crystal; space group; case; theory; result
tetragonal AuNi3; I4/mmm; Li on the Ni site (LiNi) (site 1 of 2), 4.17% Li; DFT-PBEsol; "lattice constant a 3.637 Å; lattice constant c 7.301 Å; mean distance from the doped site to its 12 nearest neighbours 2.582 Å; change in volume per atom 0.038 %"
rhombohedral Ca3MoO6; R-3; S on the O site (SO) (site 1 of 2), 1 in 24; DFT-HSE06; "lattice constant a 9.409 Å; lattice constant c 11.04 Å; mean distance from the doped site to its nearest neighbour 2.470 Å; change in volume per atom 3.184 %"